Simulation summary

BaGa4 (I4/mmm), r2SCAN structure
functional: r²SCAN + spin-orbit coupling
average carrier speed at the Fermi level: 8.98 ×10⁵ m/s